{"compound": "HoTe3", "space_group": "Cmcm, orthorhombic", "method": "r²SCAN + SOC", "remark": "The undoped crystal's own electrons and holes change the coefficient by 10 μV/K or more up to 10²¹ per cm³ at 300 K, up to 10²¹ at 600 K and up to 10²¹ at 900 K, and the second set's often at heavier doping and lower temperature too. Those values, of which some even have their sign reversed, hang on the overlap, and on giving electrons and holes the same relaxation time. r2SCAN can close a real gap", "undoped electrical conductivity over relaxation time along the a axis at room temperature [×10¹⁸ per Ω m s]": 1000, "undoped electrical conductivity over relaxation time along the a axis at 600 K [×10¹⁸ per Ω m s]": 1000, "undoped electrical conductivity over relaxation time along the a axis at 900 K [×10¹⁸ per Ω m s]": 1000, "intrinsic σ/τ along b at room temperature [×10¹⁸ per Ω m s]": 4.3, "intrinsic σ/τ along b at 600 K [×10¹⁸ per Ω m s]": 4.4, "intrinsic σ/τ along b at 900 K [×10¹⁸ per Ω m s]": 4.6}